W(110) (clean) vs. a-SiO2 (4.1 OH nm⁻²), initial uptake of tetrakis(ethylmethylamido)hafnium after the inhibitor acetylacetone (enol) (100 Pa; a full layer wherever it stays), under 10 Pa of precursor
functional: transition-state theory on rev-vdW-DF2//r2SCAN+rVV10 (no better than guessing on published processes)
remark: this method missed its lab check on sticking probabilities; first steps on ideal surfaces, not a film's selectivity; one patch of a glass that a learned potential made; the slab has a lower form; this approach missed its lab check on selectivity; uptake on SiO2 may be too high
log10 of the uptake rate on W(110) over that on SiO2 (150 °C): -26.5
log10 of the uptake rate on W(110) over that on SiO2 (250 °C): -23.6
log10 of the uptake rate on W(110) over that on SiO2 (350 °C): -21.5